H2Se adsorbed on bare TiN(100), coverage 0.86 per nm², intact
functional: vdW-DF2
shortest adsorbate–surface Se–Ti distance: 2.95 Å